DFT results

r2SCAN ΔSCF on r2SCAN+rVV10 geometries run on bare Rh(111), C atom (bonded to 3 H and C; one of 3 alike) of intact adsorbed dicobalt hexacarbonyl tert-butylacetylene, coverage 1.01 per nm² (remark: not checked against measurements; partly dissociated, with a bond stretched by over 18%; at best metastable, as a reacted form is lower; a charge-transfer final state, so the main line may lie higher) finished: core-level C 1s binding-energy shift (relative to C bonded to 3 H and C in gaseous CCTBA, after adding the adsorbate-free surface's work function) = -1.30 eV, final-state (screening) part of the C 1s shift (relative to C bonded to 3 H and C in gaseous CCTBA, after adding the adsorbate-free surface's work function) = -1.53 eV
r2SCAN ΔSCF on r2SCAN+rVV10 geometries run on hydroxylated (0001) surface of α-Al2O3 with OH coverages of 5.1 nm⁻² (terminal) and 5.1 nm⁻² (bridging), C atom (bonded to 3 H and C; 1.8 Å above the adsorbate-free surface's top heavy atom) of intact adsorbed acetylacetone (enol), surface coverage 0.73 nm⁻² (remark: not checked against measurements; a bond of the surface opens) finished: C 1s core-level shift with respect to C bound to 3 H and one C in gas-phase acetylacetone, 1.50 Å from its non-hydrogen neighbour = 0.46 eV, initial-state part of the C 1s shift (relative to C bonded to 3 H and C in gaseous Hacac, 1.50 Å from its heavy neighbour) = 1.35 eV, final-state (screening) part of the C 1s shift (relative to C bonded to 3 H and C in gaseous Hacac, 1.50 Å from its heavy neighbour) = -0.89 eV
r2SCAN ΔSCF on r2SCAN+rVV10 geometries run on hydroxylated monoclinic ZrO2(001) surface (7.5 bridging OH/nm²), C atom (in C9H24N3Zr; bonded to 2 H, N and C; one of 3 alike) of the adsorbed product of the step O-H* + Zr(NEtMe)4 → O-Zr(NEtMe)3* + HNEtMe, surface coverage 0.93 nm⁻² (remark: not checked against measurements; the product may have lower forms) finished: ΔBE C 1s vs. C bonded to 2 H, N and C in Zr(NEtMe)4(g) = -0.33 eV, initial-state part of the C 1s shift (relative to C bonded to 2 H, N and C in gaseous Zr(NEtMe)4) = 0.72 eV, final-state (screening) part of the C 1s shift (relative to C bonded to 2 H, N and C in gaseous Zr(NEtMe)4) = -1.05 eV
PBEsol ΔSCF on r2SCAN+rVV10 geometries run on a-SiO2 functionalized with OH at 4.1 groups/nm², C atom (in a molecule with no bond to the surface; bonded to 2 H and 2 C; one of 2 alike) of intact adsorbed BuPO3H2, surface coverage 0.69 nm⁻² (remark: not checked against measurements; one small patch, and a learned potential made the glass; the surface is metastable, as it has a lower form) finished: core-level C 1s binding-energy shift (relative to C bonded to 2 H and 2 C in gaseous BuPO3H2, a mean over 2 such atoms) = -0.81 eV
r2SCAN ΔSCF on r2SCAN+rVV10 geometries run on bare (010) surface of NiSi (space group Pnma, b < a and b < c), C atom (bonded to 2 C and 2 Co) of intact adsorbed dicobalt hexacarbonyl tert-butylacetylene, surface coverage 0.44 nm⁻² (remark: not checked against measurements; the thin slab distorts; the surface is metastable, as it has a lower form; partly dissociated, with a bond stretched by over 18%; a bond of the surface opens) finished: core-level C 1s binding-energy shift (relative to C bonded to 2 C and 2 Co in gaseous CCTBA, after adding the adsorbate-free surface's work function) = -2.15 eV, initial-state part of the C 1s shift (relative to C bonded to 2 C and 2 Co in gaseous CCTBA, after adding the adsorbate-free surface's work function) = -0.07 eV, final-state (screening) part of the C 1s shift (relative to C bonded to 2 C and 2 Co in gaseous CCTBA, after adding the adsorbate-free surface's work function) = -2.08 eV
PBEsol ΔSCF on r2SCAN+rVV10 geometries run on HfO2(-111) (monoclinic, clean surface), C atom (in C5HF6O2; bonded to O and 2 C; one of 2 alike) of reacted hexafluoroacetylacetone (enol) (split into C5HF6O2 (on Hf) and H (on O)), surface coverage 0.76 nm⁻² (remark: not checked against measurements; other products may be lower; less sure, as electrons probably drifted into a level that the hole pulls down) finished: core-level C 1s binding-energy shift (relative to C bonded to O and 2 C in gaseous Hhfac, a mean over 2 such atoms) = -1.50 eV
PBEsol ΔSCF on r2SCAN+rVV10 geometries run on clean β-Si3N4(0001) surface, C atom (bonded to 3 H and C; one of 4 alike) of intact adsorbed Zr(NEtMe)4, surface coverage 0.67 nm⁻² (remark: not checked against measurements; the surface is metastable, as it has a lower form; partly dissociated, with a bond stretched by over 18%) finished: C 1s core-level shift (CLS) relative to C bonded to 3 H and C in gas-phase Zr(NEtMe)4 = 0.36 eV
r2SCAN ΔSCF on r2SCAN+rVV10 geometries run on hydroxylated anatase TiO2(001), with 4.7 terminal OH per nm², C atom (bonded to 3 H and C; one of 3 alike) of intact adsorbed NEt3, coverage 0.78 per nm² (remark: not checked against measurements; the real surface's full reconstruction is left out; at best metastable, as a reacted form is lower) finished: core-level C 1s binding-energy shift (relative to C bonded to 3 H and C in gaseous NEt3) = -0.32 eV, initial-state part of the C 1s shift (relative to C bonded to 3 H and C in gaseous NEt3) = 0.91 eV, final-state (screening) part of the C 1s shift (relative to C bonded to 3 H and C in gaseous NEt3) = -1.23 eV
RPBE ΔSCF on r2SCAN+rVV10 geometries run on 0.25 ML O(hcp)/Ru(0001)-(2×2), C atom (bonded to H and 2 C; one of 5 alike) of intact adsorbed aniline, surface coverage 0.99 nm⁻² (remark: not checked against measurements) finished: core-level C 1s binding-energy shift (relative to C bonded to H and 2 C in gaseous aniline, a mean over 5 such atoms, after adding the adsorbate-free surface's work function) = -0.48 eV
r2SCAN ΔSCF on r2SCAN+rVV10 geometries run on bare Ta(110), C atom (in C2H5; bonded to 3 H and C, and to Ta of the surface) of reacted GaEt3 (split into C2H5Ga (on Ta), C2H5 (on Ta), C2H4 (on Ta) and H (on Ta)), coverage 0.81 per nm² (remark: not checked against measurements; other products may be lower) finished: C 1s core-level shift vs. C bonded to 3 H and C in gaseous TEGa (adsorbate-free surface work function added) = -0.21 eV, initial-state part of the C 1s shift (relative to C bonded to 3 H and C in gaseous GaEt3, after adding the adsorbate-free surface's work function) = 2.64 eV, final-state (screening) part of the C 1s shift (relative to C bonded to 3 H and C in gaseous GaEt3, after adding the adsorbate-free surface's work function) = -2.85 eV
PBEsol ΔSCF on r2SCAN+rVV10 geometries run on hydroxyl-terminated hexagonal La2O3(0001) with a surface OH density of 10.0 nm⁻², C atom (in C6H6N; bonded to N and 2 C) of the adsorbed product of the step OH* + aniline → NHPh* + H2O, surface coverage 0.83 nm⁻² (remark: not checked against measurements; one of several forms of this termination; the surface is metastable, as it has a lower form; the product may have lower forms; a little less sure, as it converged slowly) finished: C 1s XPS chemical shift with respect to aniline in the gas phase (C bonded to N and 2 C) = -2.08 eV
PBEsol ΔSCF on r2SCAN+rVV10 geometries run on clean Mo(110), C atom (bonded to 3 C and Ru; one of 2 alike) of intact adsorbed (2,4-dimethylpentadienyl)(ethylcyclopentadienyl)ruthenium, surface coverage 0.89 nm⁻² (remark: not checked against measurements; partly dissociated, with a bond stretched by over 18%) finished: core-level C 1s binding-energy shift (relative to C bonded to 3 C and Ru in gaseous Ru(EtCp)(dmpd), a mean over 2 such atoms, after adding the adsorbate-free surface's work function) = -0.62 eV
r2SCAN ΔSCF on r2SCAN+rVV10 geometries run on pristine C54 TiSi2(001), C atom (in C6H18HfN3; bonded to 3 H and N; C-N 1.45 Å) of reacted HfCp(NMe2)3 (split into C6H18HfN3 (on Si and Ti) and C5H5 (on Ti)), surface coverage 0.64 nm⁻² (remark: not checked against measurements; the thin slab distorts; the surface is metastable, as it has a lower form; other products may be lower; the hole is probably overscreened in this small cell; a charge-transfer final state, so the main line may lie higher) finished: EB(C 1s) + Φ(adsorbate-free surface) − EB(C 1s, C bonded to 3 H and N in gas-phase HfCp(NMe2)3) = -0.62 eV, final-state (screening) part of the C 1s shift (relative to C bonded to 3 H and N in gaseous HfCp(NMe2)3, after adding the adsorbate-free surface's work function) = -1.81 eV
PBEsol ΔSCF on r2SCAN+rVV10 geometries run on (100)-oriented Si0.5Ge0.5 with a bare surface (tilted dimers, p(2×2) superstructure), C atom (in CH3AlCl; bonded to 3 H and Al) of reacted AlMe2Cl (split into CH3AlCl (on Ge and Si) and CH3 (on Si)), surface coverage 0.82 nm⁻² (remark: not checked against measurements; one random arrangement of the alloy; other products may be lower) finished: C 1s core-electron binding energy shift (ΔCEBE) relative to C attached to 3 H and Al in an isolated (CH3)2AlCl molecule = -1.15 eV
r2SCAN ΔSCF on r2SCAN+rVV10 geometries run on bare Co(0001), C atom (in C2H5; bonded to 3 H and C) of the adsorbed product of the step ZnEt* → Zn* + Et* (earlier: ZnEt2 dissociates at its bond to Et), coverage 1.19 per nm² (remark: not checked against measurements; the product may have lower forms) finished: ΔBE (C 1s, adsorbate-free surface WF added) vs. C bonded to 3 H and C in DEZn gas = -0.73 eV, initial-state part of the C 1s shift (relative to C bonded to 3 H and C in gaseous ZnEt2, after adding the adsorbate-free surface's work function) = 1.68 eV, final-state (screening) part of the C 1s shift (relative to C bonded to 3 H and C in gaseous ZnEt2, after adding the adsorbate-free surface's work function) = -2.41 eV
RPBE ΔSCF on r2SCAN+rVV10 geometries run on TaN(100) (cubic, clean, distorted), C atom (bonded to H and 2 C, and to Ta of the surface) of intact adsorbed Pt(MeCp)Me3, surface coverage 0.65 nm⁻² (remark: not checked against measurements; the thin slab distorts; the surface is metastable, as it has a lower form; partly dissociated, with a bond stretched by over 18%; the slab is probably too thin, so it may be 0.4 eV off) finished: core-level C 1s binding-energy shift (relative to C bonded to H, 2 C and Pt in gaseous Pt(MeCp)Me3, 1.41, 1.43 and 2.33 Å from its heavy neighbours, after adding the adsorbate-free surface's work function) = -2.87 eV
all-electron r2SCAN ΔSCF on r2SCAN+rVV10 geometries run on gaseous isobutene, C atom (bonded to 2 H and C), free molecule finished: C 1s core-level shift with respect to C bound to 4 H atoms in gaseous CH4 = -1.09 eV
PBEsol ΔSCF on r2SCAN+rVV10 geometries run on clean (100) surface of silicon with p(2×2) ordering of buckled dimers, C atom (in C6H7; bonded to H and 2 C; one of 4 alike) of reacted Pt(MeCp)Me3 (split into C8H13Pt (on Si) and CH3 (on Si)), surface coverage 0.85 nm⁻² (remark: not checked against measurements; other products may be lower; less sure, as electrons probably drifted into a level that the hole pulls down) finished: core-level C 1s binding-energy shift (relative to C bonded to H, 2 C and Pt in gaseous Pt(MeCp)Me3, a mean over 4 such atoms) = -0.89 eV
RPBE ΔSCF on r2SCAN+rVV10 geometries run on clean Ir(111), C atom (in C5H7CuO2; bonded to H and 2 C) of the adsorbed product of the step Cu(acac)2 → Cu(acac)* + acac*, surface coverage 0.98 nm⁻² (remark: not checked against measurements; the product may have lower forms; the hole is probably overscreened in this small cell; a charge-transfer final state, so the main line may lie higher) finished: C 1s BE shift from C with 4 bonded H neighbors in CH4 vapor (WF of the adsorbate-free surface added) = -1.57 eV